First-principles data

- monoclinic CuCaSi₂ [P2₁/m]: r²SCAN elastic constant (C44) 75.3 GPa, elastic constant (C55) 48.0 GPa, elastic constant (C66) 60.8 GPa, elastic constant (C15) -12.8 GPa, elastic constant (C25) 11.0 GPa, elastic constant (C35) -7.0 GPa
- SbTe [Imm2]: r²SCAN+rVV10 elastic constant (C11) 94.6 GPa, elastic constant (C12) 8.3 GPa, elastic constant (C13) 33.8 GPa, elastic constant (C22) 41.3 GPa, elastic constant (C23) 3.8 GPa, elastic constant (C33) 58.1 GPa
- cubic WO₃ [Im-3]: r²SCAN elastic constant (C11) 200 GPa, elastic constant (C12) -32.3 GPa, elastic constant (C44) 75.1 GPa
- YScOSe2 [P4/nmm]: r²SCAN elastic constant (C11) 159 GPa, elastic constant (C12) 49.5 GPa, elastic constant (C13) 43.4 GPa, elastic constant (C33) 123 GPa, elastic constant (C44) 18.4 GPa, elastic constant (C66) 61.3 GPa
- cubic AlRuCoHf [F-43m]: r²SCAN elastic constant (C11) 373 GPa, elastic constant (C12) 119 GPa, elastic constant (C44) 115 GPa
- MnZn5 [Cm]: r²SCAN elastic constant (C44) 40.9 GPa, elastic constant (C55) 44.7 GPa, elastic constant (C66) 38.3 GPa, elastic constant (C15) -1.9 GPa, elastic constant (C25) 2.7 GPa, elastic constant (C35) 0.4 GPa
- C18H12Br2 [P21/c]: r²SCAN+rVV10 elastic constant (C11) 14.9 GPa, elastic constant (C12) 11.4 GPa, elastic constant (C13) 11.7 GPa, elastic constant (C22) 18.1 GPa, elastic constant (C23) 11.0 GPa, elastic constant (C33) 17.6 GPa
- tetragonal In₄AuAg [P4/mmm]: r²SCAN elastic constant (C11) 91.5 GPa, elastic constant (C12) 41.9 GPa, elastic constant (C13) 50.0 GPa, elastic constant (C33) 80.2 GPa, elastic constant (C44) 23.8 GPa, elastic constant (C66) 15.3 GPa
- tetragonal InLa₆Sb [P4/mmm]: r²SCAN elastic constant (C11) 62.3 GPa, elastic constant (C12) 31.7 GPa, elastic constant (C13) 31.4 GPa, elastic constant (C33) 65.7 GPa, elastic constant (C44) 30.3 GPa, elastic constant (C66) 27.0 GPa
- tetragonal ZnCdSi₂P₄ [I-4]: r²SCAN elastic constant (C11) 136 GPa, elastic constant (C12) 60.3 GPa, elastic constant (C13) 67.3 GPa, elastic constant (C33) 128 GPa, elastic constant (C44) 66.0 GPa, elastic constant (C66) 63.2 GPa
- MnCr2SbO8 [Cmmm]: r²SCAN+U elastic constant (C44) 133 GPa, elastic constant (C55) 121 GPa, elastic constant (C66) 43.8 GPa
- cubic perovskite AgNiF3 [Pm-3m]: r²SCAN+U elastic constant (C11) 189 GPa, elastic constant (C12) 60.2 GPa, elastic constant (C44) 24.8 GPa